DFT results

| Compound | System | Functional | Remark | Mean Born effective charge of Hf along a [e] | Mean Born effective charge of Hf along b [e] | Mean Born effective charge of Hf along c [e] | Mean Born effective charge of O along a [e] | Mean Born effective charge of O along b [e] | Mean Born effective charge of O along c [e] |
|---|---|---|---|---|---|---|---|---|---|
| (111) superlattice composed of the perovskites CaTiO3 and CaHfO3 | period of 2 and 2 cation planes, no applied stress, Pc, pseudocubic lattice vectors with a ≤ b ≤ c | PBEsol on r²SCAN+rVV10 geometries | not checked against measurements | 6.00 | 6.07 | 6.07 | -2.86 | -2.89 | -2.89 |